Computed values

We ran DFT-PBEsol on Re at the Σ17 (530)[001] symmetric tilt boundary in bcc Mo (solute concentration at the boundary of 1 atom/0.87 nm²) (remark: only its sign in r2SCAN was checked against measurements) and found that its solute-induced change in the work of separation per solute atom in the Rice-Wang model, lowest-energy site on either fracture surface (negative = embrittling) is 0.28 eV.